Simulation summary

CaAl6(SO4)4(OH)12 (R-3m) was studied in r2SCAN+rVV10, where its √⟨u_c²⟩ of S at 298 K equals 0.065 Å, its u_rms,⊥c(S, 298 K) equals 0.071 Å, its √⟨u_c²⟩ of O at 298 K equals 0.087 Å and its u_rms,⊥c(O, 298 K) equals 0.085 Å. KN₃H₈ (#20) was studied in r2SCAN+rVV10, where its K rms displacement from equilibrium along a, ⟨u_a²⟩^(1/2), at 298 K equals 0.160 Å, its K rms displacement from equilibrium along b, ⟨u_b²⟩^(1/2), at 298 K equals 0.168 Å, its √⟨u_c²⟩ of K at 298 K equals 0.142 Å, its N rms displacement from equilibrium along a, ⟨u_a²⟩^(1/2), at 298 K equals 0.181 Å, its N rms displacement from equilibrium along b, ⟨u_b²⟩^(1/2), at 298 K equals 0.170 Å and its √⟨u_c²⟩ of N at 298 K equals 0.175 Å. MgAg₂GeS₄ (#31) was studied in r²SCAN, where its Ag rms displacement from equilibrium along a, ⟨u_a²⟩^(1/2), at 298 K equals 0.202 Å, its Ag rms displacement from equilibrium along b, ⟨u_b²⟩^(1/2), at 298 K equals 0.163 Å, its √⟨u_c²⟩ of Ag at 298 K equals 0.159 Å, its Mg rms displacement from equilibrium along a, ⟨u_a²⟩^(1/2), at 298 K equals 0.124 Å, its Mg rms displacement from equilibrium along b, ⟨u_b²⟩^(1/2), at 298 K equals 0.134 Å and its √⟨u_c²⟩ of Mg at 298 K equals 0.130 Å. copper scandium sulfide (CuScS₂) (#62) was studied in r²SCAN, where its Cu rms displacement from equilibrium along a, ⟨u_a²⟩^(1/2), at 298 K equals 0.123 Å, its Cu rms displacement from equilibrium along b, ⟨u_b²⟩^(1/2), at 298 K equals 0.126 Å, its √⟨u_c²⟩ of Cu at 298 K equals 0.109 Å, its Sc rms displacement from equilibrium along a, ⟨u_a²⟩^(1/2), at 298 K equals 0.089 Å, its Sc rms displacement from equilibrium along b, ⟨u_b²⟩^(1/2), at 298 K equals 0.084 Å and its √⟨u_c²⟩ of Sc at 298 K equals 0.090 Å.